We ran r2SCAN+rVV10//rev-vdW-DF2 on gaseous Mg2(C9H20NSi)4 in the saturated vapor over solid Mg2(C9H20NSi)4 (C9H20NSi has SMILES C[Si](C)(C)[N-]C1CCCCC1) (molecular crystal, space group P-1, 1 formula unit per primitive cell) (remark: the same calculation in rev-vdW-DF2 missed its lab check on differences between like compounds; melting and decomposition are ignored; a very soft mode may overstate the entropy and pressure) and found that its mole fraction (at the temperature where the vapor pressure is 1 Torr) is 0.020.